- Ac<sub>8</sub>Mg<sub>4</sub>NNi<sub>4</sub>O<sub>23</sub> (P4mm): hybrid DFT (HSE06) calculated largest E<sub>g</sub> near the Fermi energy 1.169 eV, maximum atom-resolved spin moment 0.700 Bohr magnetons
- AlCTi<sub>2</sub> MAX phase, Se replacing C, substitution level 1/8: hybrid DFT (HSE06) electronic DOS in a window of about ±0.4 eV centered on the Fermi energy 0.331 states/eV per atom